{"formula": "RuF adsorbed on Ru(0001) precovered with 15.7 Si per nm²", "case": "1.02 nm² cell", "xc": "optB88-vdW//rev-vdW-DF2", "remark": "the same calculation in rev-vdW-DF2 missed its lab check on clean surfaces; the layer is metastable", "formation energy (against Ru(s), HF(g) and H2(g)) [eV]": -0.70, "change in adsorption energy from the clean surface (positive if weaker) [eV]": -0.82}
{"formula": "F on O's site in amorphous InGaZnO4", "case": "at an O site originally bonded to Ga at 1.93 Å, Zn at 1.95 Å, Ga at 1.97 Å, Fermi level at the conduction band minimum, against ½F2 and ½O2", "xc": "HSE06", "remark": "a learned potential made the glass; not checked against measurements; one site in one model", "formation energy (charge +1) [eV]": -1.68}
{"formula": "MoF2 on the (321) surface of molybdenum", "xc": "rev-vdW-DF2", "remark": "this method missed its lab check; some starts fell apart, so it may be short-lived", "formation energy (against Mo(s), HF(g) and H2(g)) [eV]": -2.44}